Computed values

CoSmSb2 (space group P4/nmm, tetragonal)
functional: HSE12s
computed bandgap energy: 0.0 eV

Ti2Ga3AlO10 (space group Cm, monoclinic)
functional: DFT-PBEsol
average volume per atom: 11 Å3/atom

C1b MnNiSb, neutral antimony self-interstitial (Sb_i), 24-atom cell, from the pure elements
functional: PET-OMat-S (machine-learned potential)
E_form: 2.2 eV

BiAs2S4 (space group P1, triclinic)
functional: DFT-r2SCAN
lattice parameter along the a axis: 7.107 angstrom
lattice parameter b: 7.513 angstrom
cell length c: 8.021 angstrom

Fr4HfTe4 (space group I-42m), (110) surface, 16.4 Å film
functional: DFT-PBEsol
electron affinity: 2.0 eV

Nb3As2P (space group Imm2, orthorhombic), neutral niobium-site vacancy (VNb) (site 2 of 4), 36-atom cell
functional: DFT-r2SCAN
mean outward displacement of first-shell atoms from the defect site: 0.000 angstrom
max. displacement of host atoms: 0.080 angstrom

pentamolybdenum trisilicide (space group C2/c, monoclinic), copper substitutional on silicon (CuSi) (next to 8 Mo and 2 Si), 1 in 12
functional: MACE-MPA-0 (machine-learned potential)
energy of substitution: 0.9 eV

Mg3Ba (space group P63/mmc, hexagonal), (0001) slab, 5.4 Å film
functional: DFT-PBEsol
remark: doubtful
DOS within ~0.2 eV of E_F: 0.731 states/eV per atom

InPdZr6 (space group Pm-3, cubic)
functional: DFT-r2SCAN
lattice parameter along the a axis: 5.553 angstrom

TaW6Mo (space group Cmmm)
functional: DFT-r2SCAN
lattice parameter along the a axis: 6.359 angstrom
lattice parameter b: 8.996 angstrom
cell length c: 4.497 angstrom

Cu4Al3GaSe2Te6 (space group P1)
functional: DFT-r2SCAN
remark: doubtful: the gap is so narrow that the bands may be inverted
orientationally averaged effective hole mass (harmonic average): 0.510 m_0

Ru4VSc3 (space group P4/mmm, tetragonal), (1 1 0) slab, 10.9 Å film
functional: DFT-r2SCAN
average nearest-neighbor distance: 2.611 angstrom
film thickness measured between the outermost atomic centers: 9.057 angstrom
shortest nearest-neighbor distance: 2.401 angstrom

CdSnAsSb (space group Cc)
functional: DFT-PBEsol
heat of formation: 0.0 eV/atom

AlGa2 (space group P4/mmm, tetragonal), (0 0 1) slab, 18.4 Å film
functional: DFT-HSE06
DOS within ~0.2 eV of E_F: 0.296 states/eV per atom

Rh2Ga5 (space group C2/c), (001) surface, 10.7 Å film
functional: DFT-PBEsol
average nearest-neighbor distance: 2.484 angstrom
film thickness measured between the outermost atomic centers: 8.961 angstrom
shortest nearest-neighbor distance: 2.433 angstrom

TiNbSi4 (space group C2/m), (100) surface, 20.4 Å film
functional: DFT (LDA)
remark: doubtful: it includes the strain energy of another functional's geometry
surface energy γ: 1.8 J/m²